DFT results

Formula & Space group & Theory & Calculated bandgap [eV] & observed \\
\hline
ThPt & Cmcm & GGA-PBEsol & 0.00 & band gap 0 eV (B_f, a metal, no gap) \\